r2SCAN meta-GGA predicts that Al6Ru3Ti in No. 38 (at a pressure of 5 GPa) has an average DOS within approximately ±0.2 eV of the Fermi level of 0.334 states/eV per atom.